Simulation summary

1. C14H18N2S6 in #2: r2SCAN+rVV10 CBM effective mass 5.10 m0
2. KZnB3O6 in P-1: r2SCAN hole effective mass along a direction 8° from [101] 2.3 m0, effective hole mass at 14 degrees from the direction perpendicular to the a–c plane 4.8 m0, hole effective mass along a direction 15° from [10−1] 14 m0
3. SrZn2 in #191: r2SCAN real part of the relative permittivity at 633 nm -12, imaginary dielectric function ε_2(633 nm) 6.9
4. Mg2Pd5Zn5 in #12: r2SCAN interband contribution to ε_2 at 0.5 eV 89, interband contribution to ε_2 at 0.75 eV 62, interband contribution to ε_2 at 1 eV 31, interband contribution to ε_2 at 1.25 eV 19, interband contribution to ε_2 at 1.5 eV 15, interband contribution to ε_2 at 2 eV 8.7
5. AgF3 in #204: r2SCAN shifted to the HSE06 gap coefficient of direct absorption for 589 nm light 0.00 per μm, maximum theoretical PV efficiency for a 0.5-micrometer-thick absorber (direct absorption only) 13.4 %
6. TaNbMoRh in P4mm: r2SCAN interband contribution to ε_2 at 3 eV 21, interband contribution to ε_2 at 5 eV 15
7. AgCrNpO6 in #163: r2SCAN+U Ag magnetic moment -0.41 μB, Cr magnetic moment 1.75 μB, Np magnetic moment 1.16 μB, O magnetic moment -0.19 μB
8. V12Rh3Pt in Pmmm: r2SCAN compression modulus 235 GPa
9. V8Ge2C3N3 in P-3m1: r2SCAN E_form -0.78 eV per atom
10. ZnNi3(P2O7)2 in P21/c: r2SCAN+U hole eff. mass (2° from c) 9.8 m0, hole effective mass along the b axis 20 m0, hole mass 2° off the bc-plane normal 25 m0
11. Sr2MgZn in P4/mmm: r2SCAN E_form -0.07 eV per atom
12. Ca2Au4InAl3 in P-4m2: r2SCAN reflectivity for light of wavelength 450 nm 66 %, reflectivity for light of wavelength 550 nm 71 %, reflectivity for light of wavelength 633 nm 67 %, reflectivity for light of wavelength 650 nm 68 %
13. La2Mg4NiPt in #38: r2SCAN stiffness matrix element C44 18.2 GPa, stiffness matrix element C55 34.4 GPa, stiffness matrix element C66 49.7 GPa
14. KPuO2(NO3)3 in #15: r2SCAN+U N 2p PDOS per atom integrated over occupied states 1.8, nitrogen 2p band centre (filled states only, valence band top at zero) -7.33 eV, O 2p PDOS per atom integrated over occupied states 4.4, oxygen 2p band centre (filled states only, valence band top at zero) -2.71 eV
15. Sr4Mg3Ir2 in #12: r2SCAN Ir 5d PDOS per atom integrated over occupied states 8.9, barycentre of the filled part of the Ir 5d band referenced to the Fermi energy -1.82 eV
16. C8H7BrO in #9: r2SCAN+rVV10 stiffness matrix element C46 -0.7 GPa
17. KTaOI4 in #5: r2SCAN+rVV10 nearest-neighbour Ta–O distance 1.83 angstrom, nearest-neighbour Ta–I distance 2.77 angstrom, nearest-neighbour K–I distance 3.50 angstrom
18. Sr2Rh3PtGe4 in #115: r2SCAN nearest-neighbour Rh–Ge distance 2.49 angstrom, nearest-neighbour Pt–Ge distance 2.53 angstrom, nearest-neighbour Sr–Rh distance 3.27 angstrom
19. NaMn5Cl12 in #12: r2SCAN+U+rVV10 shifted to the HSE06 gap calculated onset–gap separation (E_onset − E_gap) 0.02 eV, photon energy hν at the 10 per micron onset of direct absorption 0.62 eV, coefficient of direct absorption for 589 nm light 1.7 per μm, maximum theoretical PV efficiency for a 0.5-micrometer-thick absorber (direct absorption only) 13.0 %
20. K2SiH5F in #107: r2SCAN mean atomic volume 13.4 A^3/atom
21. Cs3Tl(SeO3)2 in P-3m1: r2SCAN valence-band separation E_v1 − E_v2 0.71 eV
22. Ce2N2H in #164: r2SCAN interband ε_2 averaged over 800–2500 nm 2.0
23. Mg2Ag3Zn2 in #12: r2SCAN main component V_zz of the EFG tensor at Mg 0.17 ×10²¹ V/m², Mg-site field-gradient asymmetry parameter 0.16, Mg quadrupolar coupling constant C_Q (absolute value) 0.816 MHz, highest-frequency Mg NQR line 0.244 MHz, main component V_zz of the EFG tensor at Zn 0.66 ×10²¹ V/m², Zn-site field-gradient asymmetry parameter 0.86
24. CaAl2I8 in C2/m: r2SCAN+rVV10 average volume of calcium atoms by Bader partitioning 14.6 Å³, average volume of aluminum atoms by Bader partitioning 6.8 Å³, average volume of iodine atoms by Bader partitioning 53.2 Å³
25. Rb2Zn3RuF12 in #166: r2SCAN CBM effective mass 34.00 m0
26. CoIr3 in #25: r2SCAN N(E_F) with SOC 0.83 per eV per atom, cohesive energy with SOC 5.92 eV per atom
27. SrIr in #63: r2SCAN E_form -0.33 eV per atom
28. LiScTeSe in P3m1: r2SCAN+rVV10 average Bader charge of Li 0.88 e, average Bader charge of Sc 1.78 e, average Bader charge of Te -1.35 e, average Bader charge of Se -1.31 e
29. YRe4B4 in P42/nmc: r2SCAN density of states at the Fermi energy 0.62 per eV per atom
30. Ba2PdAl3 in #194: r2SCAN L* 75, CIELAB a* 1, yellowness (b*) -6, CIELAB chroma C* 6
31. LaCoNi in #187: r2SCAN real part of the relative permittivity at 633 nm 0.74, imaginary dielectric function ε_2(633 nm) 28
32. ZrAg4 in #62: r2SCAN shortest Ag–Ag distance 2.84 angstrom, nearest-neighbour Zr–Ag distance 2.89 angstrom